Crystal & System & Functional & Wiberg bond index of the Ga–N bond to the leaving group & net atomic charge of the gallium centre from intrinsic atomic orbitals [e] & q_IAO(leaving N) [e] \\
\hline
reaction intermediate of HF attack, with H3O⁺, on the Ga-N bond of the GaN model cluster GaF2(H2O)-NHGa(OH)2(H2O) in water & 3 further explicit waters, etchant at 1 mol/L, its parts already together, a path on which the metal first binds the new group; at this point: with the bond whole and a new group other than water on the metal & ωB97M-V/SMD//B3LYP-D4 & 0.53 & 1.42 & -0.95 \\